- gaseous Ga(OH)(Me-amd)2⁺, doublet, cation of: bis(N,N'-dimethylacetamidinato)(hydroxo)gallium: ωB97X-D3(BJ) Ga-O distance 1.789 Å, shortest Ga-N distance (center to ligand) 1.943 Å, longest Ga-N distance (center to ligand) 2.262 Å, smallest N-Ga-N angle 60 degrees, largest N-Ga-N angle 152 degrees, smallest N-Ga-O angle 88 degrees